Computed values

| Formula | Space group | System | Theory | Remark | Result |
|---|---|---|---|---|---|
| Ni$_3$Ge$_2$ | R$\bar{3}$m | - | DFT (r2SCAN) | - | net magnetic moment μ 0.00 μ_B/atom |
| La$_3$ZrN$_4$ | I$\bar{4}$3m | - | DFT (r2SCAN) | - | calculated band-gap energy 0.00 eV |
| Ti$_3$W$_4$B$_8$ | P4$_2$mc | - | DFT (PBEsol) | - | D$_{calc}$ 10.92 g/cm3; decomposition energy ΔE$_d$ (compound minus competing phases) 12 meV atom⁻¹; electronic density of states at the Fermi level N(E$_F$) 0.26 per eV per atom |
| ordered Zr$_{0.5}$Ti$_{0.5}$CrGe | P2$_1$/m | - | DFT (r2SCAN) | - | shear modulus G 78 GPa; modulus of elasticity in tension 193 GPa |
| CrRuSbO$_7$ | Pc | - | r2SCAN+U+rVV10 | - | heat of formation -1.53 eV per atom |
| AlSi$_3$C$_3$N | P3m1 | (10$\bar{1}$6) slab | DFT (r2SCAN) | may be polar | specific surface energy 3.26 J/m² |
| RhZrTe4 | P21/m | - | r2SCAN+rVV10 | - | heat of formation -0.65 eV per atom |
| Sr$_6$CaTa$_4$V$_2$O$_{21}$ | C2 | - | DFT (r2SCAN) | - | net magnetic moment μ 0.00 μ_B/atom |
| ZrMnSi | Pnma | - | DFT (r2SCAN) | - | D$_{calc}$ 5.94 g/cm3; decomposition energy ΔE$_d$ (compound minus competing phases) -78 meV atom⁻¹; cohesion energy 5.30 eV per atom; electronic density of states at the Fermi level N(E$_F$) 0.24 per eV per atom |
| Ba$_2$MnF$_7$ | P2$_1$/c | - | r2SCAN+U | - | heat of formation -3.64 eV per atom |
| BaFe2O3(OH)2·9H2O | P-1 | - | r2SCAN+U+rVV10 | - | net magnetic moment μ 0.00 μ_B/atom |
| K$_2$CuBi | Cmcm | - | r2SCAN+rVV10 | - | net magnetic moment μ 0.00 μ_B/atom |